Experiment gives CdO (Fm-3m) a smallest direct gap of 2.26 eV (polycrystal, optical, degenerate n-type, annealed at 900 C, Burstein-shifted, photocurrent spectroscopy). With hybrid DFT (HSE06), we obtain for the (10-10) wurtzite CdO surface (15.7 Å thin film) a calculated smallest valence-to-conduction band gap at the same k-point of 1.175 eV.